A Zn_Si-O_i pair in diamond cubic Si (μ_tot(q = 0) = 0 μB, μ_tot(q = -1) = 1 μB, q = 0 in a metastable atomic configuration) was studied in HISS, where its mass-weighted displacement ΔQ between the charge states (0/-1) equals 4.03 amu^½ Å and its largest displacement of an atom between the charge states (0/-1) equals 0.34 Å.
Within r2SCAN ΔSCF, an Al_Zr-Ca_Zr pair in m-ZrO2 (charge -3, atom: O with 1 Al at 1.83 Å, 1 Zr at 2.02 Å and 1 Ca at 2.33 Å, 1.8 Å from the defect) (remark: such values missed their lab check) is found to have a core-level O 1s binding-energy shift (relative to the same site in the perfect crystal) of -1.22 eV, a core-level O 1s binding-energy shift (relative to the mean over O's sites in the perfect crystal) of -1.45 eV, an initial-state part of the O 1s shift (relative to the same site in the perfect crystal) of -1.46 eV and a final-state (screening) part of the O 1s shift (relative to the same site in the perfect crystal) of 0.24 eV.
Within r2SCAN+rVV10, a free-standing (101) film of 6 cation layers cut from rutile (P42/mnm) GeO2 (2×1 cell, with 1 × (O replaced by 2 Cl) on each face per 46 Å² cell) (remark: not checked against measurements; the k-mesh can miss a band edge) is found to have an ionisation energy (face with the higher vacuum level) of 8.01 eV, an ionisation energy (face with the lower vacuum level) of 7.97 eV, an electron affinity (face with the higher vacuum level) of 5.88 eV, an electron affinity (face with the lower vacuum level) of 5.84 eV and a computed band gap (counting any surface states) of 2.13 eV.
Within HSE, a C_Si-Sc_Si pair in 4H-SiC (4H polytype, charge 0, spin 1/2, on the hexagonal site of Si and the quasi-cubic site of Si, about Cs symmetry, nucleus: Si with 4 C at 1.87 to 1.89 Å, 1.87 Å from the atom with the most spin) is found to have a net spin on the atom (in its Voronoi cell) of 0.007 electrons, a net s spin on the atom (in its PAW sphere) of -0.003 electrons, a net p spin on the atom (in its PAW sphere) of -0.009 electrons and a net d spin on the atom (in its PAW sphere) of 0.010 electrons.
An O atom (bonded to 2 Ga and 1 Zn; 2.88 Å from the defect) at an O vacancy holding one H (charge -1; as H on metal; the missing O was bonded to 2 Ga and 1 Zn; nearest metals Ga at 1.2 Å, Ga at 1.8 Å, Zn at 2.1 Å, Ga at 3.4 Å and Ga at 3.7 Å) in amorphous Ga-Zn mixed oxide with a molar Ga-to-Zn ratio of 1:1 was studied in LAK on r2SCAN geometries (remark: such values missed their lab check; a learned potential made the glass; metals trap two of the electrons), where its quadrupole coupling C_Q of ¹⁷O equals 4.44 MHz.
Within r²SCAN, an extra Sn atom in amorphous Ta39Al14N47 (relaxed from the largest voids, mean over sites) (remark: a learned potential made the glass) is found to have a Bader charge of Sn (at rest) of -0.44 e, a Bader volume of Sn (at rest) of 24.3 Å³, a magnetic moment of Sn (at rest) of 0 μB and a distance from Sn to its nearest atom (at rest) of 2.44 Å.
Within HSE, interstitial O atom in the vicinity of the SiO2/Si3N4 interface (0.5 Å from interface 2 in a-SiO2, bonded to 2 Si for q = +2 and to 2 Si for q = -2) (remark: one site in one model; includes a wider rearrangement of the stack; its depth differs with its charge; this method missed its lab check) is found to have a transition level above valence band of amorphous Si3N4 (0/-2) of 1.56 eV, a transition level below conduction band of amorphous Si3N4 (0/-2) of 2.88 eV, a transition level above valence band of amorphous SiO2 (0/-2) of 3.89 eV and a transition level below conduction band of amorphous SiO2 (0/-2) of 3.58 eV.
Within HSE06 on r2SCAN geometries, the Fd-3m silicon host with cadmium impurities at 3.12% occupancy of the Si site (1.5×10²¹ cm⁻³) (periodic dopants in the neutral charge state, lattice vectors of the r2SCAN-relaxed undoped host, spin-orbit effects omitted) (remark: not checked against measurements; its carriers are neither clearly free nor bound; the valence band edge is ill-defined) is found to have a shift on doping of the lowest level into which the valence band edge splits (minority spin) of -0.567 eV, a spectral weight of the lowest level into which the valence band edge splits (minority spin) of 42 %, a shift on doping of the second-lowest level into which the valence band edge splits (minority spin) of 0.925 eV and a spectral weight of the second-lowest level into which the valence band edge splits (minority spin) of 53 %.
Within r²SCAN, RuAl (CsCl-type) Σ7(321)[-111] STGB with Ni substituted for Ru (areal solute density 1.0 atoms/nm²) is found to have a shortest Ni-Al distance of 2.41 Å, a shortest Ni-Ru distance of 2.74 Å, a Bader charge of the Ni solute of -1.66 e and an expansion normal to the boundary, relative to the clean one of -0.05 Å.
A Ga atom (with a share of the trapped electrons; neighbours O at 1.90, 1.91 and 1.93 Å; nearest metal In at 2.68 Å; 3.85 Å from the defect) at interstitial H (charge -1; as a hydroxyl; nearest metals Ga at 2.5 Å, In at 2.7 Å, In at 2.8 Å, In at 3.2 Å and Ga at 3.2 Å) in amorphous InGaZnO_x (In/Ga/Zn molar ratio 1/4/1) was studied in HSE06 ΔSCF on r2SCAN geometries (remark: not checked against measurements; a learned potential made the glass; metals trap two of the electrons, and in HSE06 such forms are almost never as stable as charge +1; without the cell's charged background, about 0.2 eV higher per unit of positive charge), where its core-level Ga 2p binding-energy shift (relative to its element's mean in the defect-free film) equals -1.18 eV.
Within DD-r2SCAN, a Lu_Hf-Si_Hf pair in baddeleyite-type HfO2 (minimum-energy configuration at every charge state) (remark: not checked against measurements) is found to have a relaxation volume (charge -1, Fermi level at the valence band top) of 7.0 Å³, a relaxation volume (charge -1, Fermi level at the conduction band bottom) of 5.8 Å³, a slope of the formation energy with tensile biaxial strain in the (001) plane (charge -1, Fermi level at the valence band top) of -28 meV/% and a slope of the formation energy with tensile strain under uniaxial stress along [100] (charge -1, Fermi level at the valence band top) of -130 meV/%.
Within HSE06 on r2SCAN+rVV10 geometries, layered hexagonal (held flat) ZnO with Cd on 8.33% of the cation sites (clamped to the wurtzite phase's (0001) plane at -3% biaxial strain, one quasi-random Zn44Cd4O48 cell) (remark: this method missed its lab check) is found to have a computed band gap (counting any defect levels) of 2.24 eV.
an extra Pb atom in amorphous Si3N4 (charge 0, mean over cells' lowest sites) was studied in r²SCAN (remark: not checked against measurements; a learned potential made the glass; the guest binds to a flaw of the glass in some cells), where its solution energy (against bulk Pb) equals 1.49 eV and its solution energy (against a free Pb atom) equals -1.32 eV.
The recoil ejection of TiF from the surface of fluorinated anatase TiO2(101), with 5.2 terminal F and 5.2 bridging F per nm² (24.8 eV recoil along the outward surface normal applied to TiF as a unit, bridging ligands included, 5 Ti-O and 1 F-Ti surface bonds, Ti 2.80 Å beneath the topmost atom, 1.16 nm² supercell, T = 0 K, single MD trajectory, fragment taken as the kicked atoms with any ligands carried along, less any that detached) was studied in r2SCAN molecular dynamics, where its magnetic moment within the departing fragment's atomic spheres (at 58.51 fs) equals 0.00 μB, its magnetic moment within the departing fragment's atomic spheres (at 73.94 fs) equals 0.00 μB, its magnetic moment within the departing fragment's atomic spheres (at 89.27 fs) equals 0.36 μB, its magnetic moment within the departing fragment's atomic spheres (at 109.56 fs) equals 0.28 μB and its magnetic moment within the departing fragment's atomic spheres (at 130.07 fs) equals 0.15 μB.
gaseous NbCl5(py)⁻ (doublet, anion of: pentachloro(pyridine)niobium) was studied in ωB97X-D3(BJ), where its zero-point energy equals 2.661 eV.
Within RPBE on r2SCAN geometries, Sb on Si's site in TiSi in Pnma (remark: not checked against measurements) is found to have a solution energy (against bulk Sb and bulk Si) of 1.95 eV.
Within TASK on r2SCAN geometries, hexagonal SiC (4H, P6₃mc) with 3.0×10²¹ Mg atoms/cm³ occupying 6.25% of the C positions (periodic array of neutral dopants, site beside 4 Si (quasi-cubic), at the undoped r2SCAN lattice, site symmetry 1, no spin-orbit coupling) (remark: not checked against measurements; the structure may be peculiar to so small a cell; another form is close in energy, and other methods may prefer it) is found to have a shift of the valence band edge on doping (aligned at the host's cores) of -0.233 eV, a spectral weight kept by the valence band edge of 76 % and a share of the valence band edge on Mg of 0.1 %.
Within PBEsol ΔSCF on r2SCAN+rVV10 geometries, an N atom (in C5H16NSi2; bonded to H and 2 Si, and to Pt of the surface) of reacted SiMe3(NHSiMe3) (split into C5H16NSi2 (on Pt) and CH3 (on Pt)) on bare Pt(111) (coverage 0.94 per nm²) (remark: its lab check passed, but had no case like this; other products may be lower) is found to have a core-level N 1s binding energy (from the Fermi level, calibrated to one measured line) of 397.96 eV.
A C atom (in C7H9; bonded to H and 2 C, and to Ir of the surface; one of 2 alike) of the adsorbed product of the step Ru(EtCp)2 → Ru(EtCp)* + EtCp* on p(2×2)-O/Ir(111) (0.25 ML, fcc hollow) (at a coverage of 0.98/nm²) was studied in r2SCAN+rVV10 (remark: the product may have lower forms), where its bond length C-H equals 1.09 Å, its shortest bond length C-C equals 1.44 Å, its longest bond length C-C equals 1.50 Å, its bond length C-Ir (to the surface) equals 2.18 Å and its height above the adsorbate-free surface's top heavy atom equals 1.0 Å.
A Zn_Cu-Va_O pair in cuprite Cu2O (minimum-energy configuration at every charge state) was studied in HSE (remark: not checked against measurements), where its isotropic principal value of the elastic dipole (positive if it expands the crystal) (charge +1, Fermi level at the valence band top) equals -11.3 eV.
Within r²SCAN, Pt_i diffusion in VN in P-6m2 is found to have a Bader charge of Pt (at the transition state) of -0.17 e, a magnetic moment of Pt (at the transition state) of 0 μB, a relaxation volume (at the transition state) of 27.2 Å³, a shortest Pt-N distance (at the transition state) of 1.83 Å and a shortest Pt-V distance (at the transition state) of 2.11 Å.
Within r2SCAN ΔSCF on r2SCAN+rVV10 geometries, a Cl atom (in ClH2Si; bonded to Si) of reacted SiH2Cl2 (split into ClH2Si (on O) and Cl (on Al)) on bare a-Al2O3 (at a coverage of 0.90/nm²) (remark: its lab check passed, but had no case like this; one small patch, and a learned potential made the glass; other products may be lower) is found to have a core-level Cl 2p3/2 binding energy (from the vacuum level of the adsorbate-free surface, calibrated to one measured line) of 205.97 eV.
Within DD-PBE0 on HSE06 geometries, the Pt_Al defect in 2H-AlN (charge -1, spin 1, about Cs symmetry, nucleus: Al with 4 N at 1.82 to 1.90 Å, 3.04 Å from the atom with the most spin, mean of 2 alike) is found to have a quadrupole coupling eQVzz/h of ²⁷Al of -5.14 MHz and a net spin on the atom (in its Voronoi cell) of 0.012 electrons.
Within r²SCAN, a Ga atom (bonded to 4 O; 3.17 Å from the defect) at interstitial H (charge -1; as H on metal; nearest metals Zn at 1.6 Å, Ga at 1.8 Å, Ga at 2.6 Å, Ga at 3.2 Å and In at 3.2 Å) in amorphous In-Ga-Zn oxide (In:Ga:Zn = 1:2:1) (remark: not checked against measurements; a learned potential made the glass; usually not the lowest form at this charge; includes a lasting rearrangement of the glass; without the cell's charged background, about 0.2 eV higher per unit of positive charge; with the core hole its sign may differ) is found to have an initial-state Ga 1s binding-energy shift (relative to its element's mean in the defect-free film) of -0.05 eV and an initial-state Ga 1s binding-energy shift (relative to the same atom without the defect) of 0.04 eV.
Within GGA-PBEsol, a 3-atom Pd cluster on θ-TaN(0001), with a full layer of NH in the places of the next N (lowest form found, unreacted with the surface) (remark: the same calculation in r2SCAN+rVV10 missed its lab check; an idealized termination) is found to have a binding energy per atom against isolated adatoms (positive if bound) of 0.77 eV, an energy per atom relative to the bulk metal of 2.37 eV and a binding energy per atom against free atoms (positive if bound) of 2.08 eV.
Cl_i in a-In-Ga-Zn-O (In:Ga:Zn = 1:1:2) (site where it sits as a chloride ion in charge state -1, Cl bonded to two Zn atoms at 2.34 and 2.38 Å, EF at the CBM, relative to ½Cl2) was studied in r²SCAN (remark: a learned potential made the glass; not checked against measurements; one site in one model), where its formation energy (charge -1) equals -1.76 eV.
Within r²SCAN, bismuth diffusion by exchange with a vacancy in NbC in Fm-3m (on the C sublattice, in a pair with one C vacancy) (remark: not checked against measurements; activation energies built on it missed their lab check) is found to have a migration barrier (in all three dimensions) of 3.39 eV and a top of the highest hop in which the guest moves (above the lowest guest-vacancy pair) of 2.87 eV.
Within LAK on r2SCAN geometries, an In atom (neighbours O at 2.03, 2.04, 2.17, 2.22, 2.33 and 2.48 Å; nearest metal In at 3.07 Å; 4.85 Å from the defect) at an O vacancy holding one H (charge 0; as H on metal; the missing O was bonded to 2 In, 1 Ga and 1 Zn; nearest metals Zn at 1.9 Å, Ga at 2.0 Å, In at 2.5 Å, In at 3.0 Å and In at 3.6 Å) in amorphous InGaZnO_x (In/Ga/Zn molar ratio 3/2/1) (remark: not checked against measurements; a learned potential made the glass; it may ionize in a larger cell; the isotropic part lacks core polarization; this form is never the stable one in HSE06) is found to have an isotropic ¹¹⁵In hyperfine coupling of 181 MHz, a principal ¹¹⁵In hyperfine value (smallest in size) of 179 MHz, a principal ¹¹⁵In hyperfine value (middle in size) of 179 MHz and a principal ¹¹⁵In hyperfine value (largest in size) of 185 MHz.
Within HSE, V_O+H near the interface of the HfO2/SiO2/Si(001) stack (model 2) (at a depth of 0.0 Å in Si, measured from interface 1 between its upper (001) face and SiO2) (remark: one site in one model; not checked against measurements) is found to have a binding energy (positive if bound) relative to interstitial H 6.5 Å into the Si (Fermi level at the VBM of Si) of 0.89 eV, a binding energy (positive if bound) relative to interstitial H 6.5 Å into the Si (Fermi level at mid-gap of Si) of 0.89 eV and a binding energy (positive if bound) relative to interstitial H 6.5 Å into the Si (Fermi level at the CBM of Si) of 0.68 eV.
Within r2SCAN+rVV10, the added Ni atom (originally bonded to 4 Cl) carrying 2 THF on NiCl2(10-14) with a single NiCl2 unit added (A = 1.44 nm² per surface cell) is found to have a Bader charge of the Ni atom of 1.19 e, a total Bader charge of the ligands of 0.15 e, an outward displacement of the Ni atom of 1.01 Å, a length of the Ni atom's shortest bond to the surface of 2.24 Å and a number of the Ni atom's remaining bonds to the surface of 3.
Sn(NMe2)4 adsorbed on Ge(100)-(2×1), with one H on each dimer atom (coverage 0.78 per nm², reacted: SnC8H25N4 (with H from the surface, on Ge)) was studied in ωB97M-V//r2SCAN+rVV10 (remark: not checked against measurements; other products may be lower), where its reactive adsorption energy from the gas (negative if exothermic) equals -1.63 eV.
The reaction Sn* + 4 F* + H(Me2amd)(g) → Sn vacancy + SnF3(Me2amd)(g) + HF(g) (Me2amd = N,N'-dimethylacetamidinate) at a top Sn atom (originally bonded to 5 O and 1 F) on surface-fluorinated rutile-type SnO2(110) with an areal F density of 9.3 nm⁻² (A = 1.29 nm² per surface cell) was studied in RPBE//r2SCAN+rVV10 (remark: r2SCAN+rVV10 missed its lab check on which materials etch; sensitive to the slab's thickness), where its overall reaction energy per atom removed equals 2.27 eV.